We ran r2SCAN+rVV10 on C14H12O4 [P-1] and found that its hole mass (at 8° from [111]) is 3.3 m_e, its hole mass (at 11° from a) is 14 m_e and its hole mass (at 20° from [01−1]) is 19 m_e.
We ran r2SCAN on LaMg$_4$Zn$_2$ [Cmmm] and found that its reflectance (450 nm) is 65 %, its reflectance (550 nm) is 67 %, its reflectance (633 nm) is 67 % and its reflectance (650 nm) is 67 %.